Calculated properties

1. wurtzite AlN in P6₃mc, Ga_Al-Zn_Al complex, charge +1, spin 1, about Cs symmetry, nucleus: Al with 4 N at 1.87 to 1.91 Å, 1.91 Å from the atom with the most spin, mean of 2 alike: DFT-HSE06 (remark: the isotropic part lacks core polarization) smallest-magnitude principal value of the ²⁷Al hyperfine tensor -10.4 MHz, intermediate-magnitude principal value of the ²⁷Al hyperfine tensor -12.1 MHz, largest-magnitude principal component of A(²⁷Al) -12.3 MHz
2. V_O + N near the interface of a-Al₂O₃ on a-InGaZn₄O₇, at a depth of 1.9 Å in amorphous Al₂O₃ from interface 1: DFT-HSE06 (remark: one site in one model; the glass itself may hold the carrier; includes a wider rearrangement of the stack; this method missed its lab check) (+5/+4) charge transition level above the a-InGaZn₄O₇ VBM 0.43 eV
3. amorphous indium zinc oxide with an atomic In:Zn ratio of 5:1, In atom (bonded to 5 O; to 6 O without the defect; 2.50 Å from the defect) at an O vacancy holding two H (charge +2; as one H on metal and a hydroxyl; the missing O was bonded to 2 In and 1 Zn; nearest metals Zn at 1.9 Å, In at 2.3 Å, In at 2.5 Å, Zn at 2.7 Å and In at 3.4 Å): LAK on r2SCAN geometries (remark: such values missed their lab check, which had only other elements; a learned potential made the glass) C_Q(¹¹⁵In) -236 MHz
4. substitutionally Br-doped w-CdSe (P6_3mc), Br on 6.25% of the Se sites, 1.1×10²¹ cm⁻³, without spin-orbit coupling, r2SCAN+rVV10 cell size and shape kept as before doping, periodically spaced neutral dopants: LAK on r2SCAN geometries (remark: not checked against measurements) electron Fermi energy (E_F − E_c) with the donors replaced by host atoms and their electrons compensated by jellium 1.422 eV
5. forward step Al(Me-amd)* → Al* + Me-amd* over Al/Ru-terminated RuAl(110), Me-amd: N,N'-dimethylacetamidinate: r2SCAN+rVV10//rev-vdW-DF2 (remark: the same calculation in rev-vdW-DF2 missed its lab check; DFT didn't follow the whole path; the slab's lower magnetic state isn't used) forward activation barrier from the adsorbed reactant 0.77 eV
6. pristine ruthenium (0001) substrate, surface Ru atom (bonded to 9 Ru, and to O and C of the adsorbate; level with the adsorbate-free surface's top heavy atom; one of 4 alike) beside intact adsorbed dicobalt hexacarbonyl tert-butylacetylene, adsorption density 0.63 nm⁻²: RPBE ΔSCF on r2SCAN+rVV10 geometries (remark: its lab check passed, but had no case like this; partly dissociated, with a bond stretched by over 18%) Ru 3d5/2 binding energy (referenced to the Fermi level, calibrated to one measured line) 279.88 eV, Ru 3d5/2 chemical shift referenced to the substrate's own Ru 3d5/2 line -0.11 eV
7. Si-H bond cleavage in SiH₂(CH₃)-H, a cluster model of H-rich SiC or SiCO, by aqueous OH⁻, 1 M etchant, 3 more waters treated explicitly, associative channel: B3LYP-D4/C-PCM (remark: this method missed its lab check) G(top) − G(bottom) at 25 °C for the two points that set the ωB97M-V barrier 86.9 kJ mol⁻¹
8. wurtzite-phase ZnO(101̄0) after fluorination, at 11.9 F per nm², etch step *ZnF + HF(g) → *ZnF-F + H (on 1 O), where F is shared with Zn and Zn (HF splitting its H-F bond), initial-state d(Zn–O) = 1.88, 1.93, 1.99 Å, d(Zn–F) = 2.05 Å, 1.34 nm² surface cell: rev-vdW-DF2//r2SCAN+rVV10 (remark: not checked against measurements; the surface is metastable, as it has a lower form) E_ads of the reactant (negative if bound) -0.39 eV, product energy relative to the separated reactants -0.76 eV
9. ferroelectric LiTaO₃, Mn_Ta defect, chemical potentials referenced to the elemental phases: DFT-HSE06 (remark: a hybrid suits this metal reservoir poorly; not checked against measurements) formation energy at the VBM for charge state -2 11.14 eV, formation energy at the VBM for charge state -3 14.67 eV
10. amorphous In-Ga-Zn oxide (In:Ga:Zn = 1:4:1), Ga atom (bonded to 4 O at 1.85 to 1.86 Å), defect-free, quenched sample 8: LAK on r2SCAN geometries (remark: such values missed their lab check; a learned potential made the glass) ⁷¹Ga C_Q -11.7 MHz
11. free-standing (010) slab of polar orthorhombic (Pca21) ZrO₂ with 6 cation layers, polar axis ∥ c, double-sided NH₃ adsorption at 2 per 27 Å² per face: r2SCAN+rVV10 (remark: not checked against measurements; sensitive to the arrangement of H; the k-mesh can miss a band edge) E_ea relative to the bulk conduction-band edge (mean of both sides) 0.16 eV
12. rutile MgF₂ in P4₂/mnm, Se_F defect: G0W0@r2SCAN + r2SCAN relaxation energies (remark: an unsure finite-size correction; the carriers may be the host's own; a charge may not be stable; the host's gap may be too narrow; not converged with the cell's size; not checked against measurements) trap level E_t − E_v (3+/4+) 2.26 eV
13. aminated m-HfO₂(001) bearing 3.8 μ-NH₂ and 3.8 μ-OH per nm², recoil ejection of Hf(NH2) from the surface, single trajectory, E_recoil = 14.65 eV, Hf(NH₂) with its bridging ligands kicked collectively along the outward normal, 5 Hf–O + 1 N–Hf bonds to the surface, Hf depth 2.15 Å below the top atom, cell area 1.06 nm², 0 K, leaving fragment = kicked atoms + ligands still attached − any lost: r2SCAN molecular dynamics (remark: may be off, as the trajectory didn't conserve energy well) fragment rise at 176.8 fs 3.51 Å, fragment rise at 222.08 fs 4.01 Å, fragment rise at 273.07 fs 4.51 Å, fragment rise at 337.57 fs 5.00 Å, fragment rise at 406.41 fs 5.50 Å
14. Hf₂Si₂O₅N₂ (amorphous), reaction Si-O + NH3 → Si-NH2 + H-O of one molecule with one Si-O bond, Si–O scission at a site chosen as representative, 1.59 Å bond, target Si bound to 4 O, leaving-group O shared by 1 Si and 1 Hf with a bridging angle of 129°: transition-state theory on r2SCAN+rVV10 (remark: not checked against measurements; a learned potential made the glass; other bonds change too; may be several orders of magnitude too high; the search is unsure in glasses with a metal; the highest of 2 saddles; includes the molecule's move from another atom, where it may react more easily; a higher saddle may lie on the way; no tunnelling or back reaction) log₁₀ k (k in s⁻¹, from the reactant complex, 25 °C) -12.6
15. aqueous oxidation of the Si-Si bond of SiF3-SiH2PH2 (a cluster model of phosphorus-doped silicon) by H2O2, multistep oxidation in 1 M etchant with 3 extra explicit solvent waters: ωB97M-V/SMD//B3LYP-D4 (remark: this method missed its lab check) ΔE‡_elec(gas) contribution to ΔG‡ (25 °C) -15.3 kJ mol⁻¹, solvation contribution to the Gibbs free energy of activation (implicit solvent, 25 °C) 20.4 kJ mol⁻¹, zero-point energy contribution to the Gibbs free energy of activation at 25 °C 0.2 kJ mol⁻¹, thermal enthalpy contribution to the Gibbs free energy of activation at 25 °C -1.9 kJ mol⁻¹, entropic contribution (−TΔS‡) to the Gibbs free energy of activation at 25 °C 57.0 kJ mol⁻¹
16. HCOO coadsorbed with acac on Ir(111) (acac preadsorbed at 1.9 nm⁻²), 1.61 nm² cell, acac: acetylacetonate: r2SCAN+rVV10//rev-vdW-DF2 (remark: the same calculation in rev-vdW-DF2 missed its lab check on clean surfaces) formation energy w.r.t. H₂O(g) + CH₄(g) + H₂(g) 1.03 eV